Ag2As2Se5 in No. 12 by r2SCAN+rVV10 → interband ε_2 at 3 eV 5.7, interband ε_2 at 5 eV 7.2
Ag2BaF4 in No. 88 by r²SCAN → bulk modulus 41 GPa
C24H24B2O6 in No. 2 by r2SCAN+rVV10 → formation enthalpy -0.30 eV atom⁻¹
NaNbSe4Ti in No. 8 by r²SCAN → maximum spin moment within an atomic sphere 0.67 μB
NbPdZn in Cmcm by r²SCAN → modulus of rigidity 62.6 GPa, Young's modulus E 166 GPa, Poisson coefficient 0.33, density 9.56 g/cc, hydrostatic bulk modulus 163 GPa, A^U 1.2
Eu6O12Se in No. 148 by r²SCAN → average QTAIM atomic volume of Eu 15.3 Å3, average QTAIM atomic volume of Se 6.8 Å3, average QTAIM atomic volume of O 13.9 Å3
Ir3Pt3Ti2 in No. 47 by r²SCAN → Fermi-level DOS including spin-orbit effects 0.43 per eV per atom, cohesive energy with SOC 6.33 eV atom⁻¹
KNbV2O8 in Pnma by HSE06 → computed band gap 3.95 eV